First-principles data

Ag segregated at the Σ3 (112)[1-10] symmetric tilt grain boundary in fcc Rh, substituting for Rh 0.5 Å from the boundary plane, one solute atom per 0.71 nm²; r2SCAN meta-GGA (remark: this method missed its lab check); impurity segregation energy with respect to the substitutional position in bulk Rh (negative = attractive) -0.23 eV